RPBE run on Ca4 O1 P1 Sb1 (space group Amm2, No. 38), Amm2 atomic arrangement with 67% mixed pairs (remark: doubtful: it includes the strain energy of another functional's geometry) finished: E − E(I4mm ordering) = 16.24 meV per atom
HSE06 run on Pb2ZrSnO6 (space group P4mm), P4mm order with 67% unlike pairs (remark: doubtful: it includes the strain energy of another functional's geometry) finished: E − E(I4mm ordering) = 23.20 meV per atom